DFT results

* GeC2N4 (Pn-3m): DFT (LDA) computed E$_{gap}$ 4.4 eV
* CsLiCdO$_2$(010) slab (P$\bar{1}$), 5.6 Å film: DFT (r2SCAN) valence band maximum below the vacuum level 3.7 eV
* CoSbS3 (C2/m): LDA (VWN) (remark: doubtful: the gap is so narrow that the bands may be crossed or inverted) computed minimum direct band gap 0.203 eV
* Pt$_2$Ag$_7$ (P$\bar{6}$2m): EAM (force field) bulk modulus 122 GPa